Simulation summary

Crystal	Symmetry	Theory	Average volume per atom [Å3/atom]
AgO₆P₃	P2/m, #10	DFT-r2SCAN	14.4
Cd₂S₂TeZn	I4̄m2, #119	PET-OMAD-S+D3(BJ) (machine-learned potential)	24.7
BaBiFZn	P4/nmm, #129	PET-MAD-S 1.6 (machine-learned potential)	25.2
Ba₂GeO₆Ti	Fm3̄m, #225	rigid-ion Morse (force field)	12.4